[rev-vdW-DF2] adsorbed N2H4 on a ruthenium (0001) surface already covered with 1.3 ethylbenzene molecules per square nanometer, 1.59 nm² cell, PhEt: ethylbenzene (remark: this method missed its lab check on clean surfaces; the clean surface's cell may differ in width): ΔΔE_ads vs. clean surface (positive = weaker binding) = 0.40 eV